Calculated properties

(20$\bar{1}$)-oriented Mg$_{2}$TeO$_{5}$ surface in C2/c, No. 15 | r2SCAN+rVV10 | specific surface energy 1.58 J/m2